Simulation summary

LAK ΔSCF on r²SCAN geometries gives a Zn atom (neighbours O at 1.92, 1.95, 1.95 and 1.96 Å; nearest metal Zn at 2.78 Å) in amorphous Ga-Zn oxide (Ga:Zn = 2:1) (defect-free, quenched sample 7) (remark: not checked against measurements; a learned potential made the glass) a core-level Zn 2p binding-energy shift (relative to its element's mean in the defect-free film) of 0.06 eV.

r²SCAN ΔSCF gives a Zn atom (neighbours O at 1.93, 1.97, 2.03 and 2.05 Å; nearest metal Ga at 3.04 Å) in Ga-Zn-O in the amorphous phase (Ga:Zn at. ratio 5:1) (defect-free, melt-quenched sample 4) (remark: not checked against measurements; a learned potential made the glass) a core-level Zn 2p binding-energy shift (relative to its element's mean in the defect-free film) of -0.36 eV.

r²SCAN ΔSCF gives a Zn atom (neighbours O at 1.84, 1.84 and 1.89 Å; nearest metal Zn at 2.90 Å; 2.14 Å from the defect) at an O vacancy (charge +2; the missing O was bonded to 2 In and 2 Zn; nearest metals Zn at 2.1 Å, Zn at 2.5 Å, In at 2.5 Å, Zn at 2.9 Å and In at 2.9 Å) in In-Zn-O in the amorphous phase (In:Zn at. ratio 1:3) (remark: not checked against measurements; a learned potential made the glass; includes a lasting rearrangement of the glass; without the cell's charged background, about 0.2 eV higher per unit of positive charge) a core-level Zn 2p binding-energy shift (relative to its element's mean in the defect-free film) of 0.67 eV.

HSE06 ΔSCF on r²SCAN geometries predicts that a Zn atom (neighbours O at 1.91, 1.98, 2.00 and 2.04 Å; nearest metal Ga at 3.11 Å; 2.27 Å from the defect) at interstitial H (charge +1; as a hydroxyl; nearest metals Zn at 2.3 Å, Ga at 2.3 Å, Zn at 2.4 Å, Ga at 2.6 Å and Ga at 2.6 Å) in Ga-Zn-O in the amorphous phase (Ga:Zn at. ratio 1:1) (remark: not checked against measurements; a learned potential made the glass; without the cell's charged background, about 0.2 eV higher per unit of positive charge) has a core-level Zn 2p binding-energy shift (relative to its element's mean in the defect-free film) of 0.12 eV.

LAK ΔSCF on r²SCAN geometries gives a Zn atom (with a share of the trapped electrons; neighbours O at 1.94, 2.01 and 2.22 Å; nearest metal Zn at 2.32 Å; 2.02 Å from the defect) at an O vacancy holding one H (charge -1; as H on metal; the missing O was bonded to 5 Zn; nearest metals Zn at 2.0 Å, Zn at 2.0 Å, Zn at 2.2 Å, Zn at 2.4 Å and Zn at 2.5 Å) in Ga-Zn-O in the amorphous phase (Ga:Zn at. ratio 1:5) (remark: not checked against measurements; a learned potential made the glass; it may ionize in a larger cell; metals trap two of the electrons, and in HSE06 such forms are almost never as stable as charge +1; without the cell's charged background, about 0.2 eV higher per unit of positive charge) a core-level Zn 2p binding-energy shift (relative to its element's mean in the defect-free film) of -0.63 eV.

LAK ΔSCF on r²SCAN geometries predicts that a Zn atom (with a share of the trapped electrons; neighbours O at 2.03 and 2.05 Å; nearest metal Zn at 2.64 Å; 2.63 Å from the defect) at interstitial H (charge -1; as a hydroxyl; nearest metals Zn at 2.4 Å, Zn at 2.6 Å, Zn at 2.6 Å, Zn at 2.6 Å and Zn at 2.7 Å) in Ga-Zn-O in the amorphous phase (Ga:Zn at. ratio 1:2) (remark: not checked against measurements; a learned potential made the glass; metals trap two of the electrons, and in HSE06 such forms are almost never as stable as charge +1; includes a lasting rearrangement of the glass; without the cell's charged background, about 0.2 eV higher per unit of positive charge) has a core-level Zn 2p binding-energy shift (relative to its element's mean in the defect-free film) of 0.33 eV.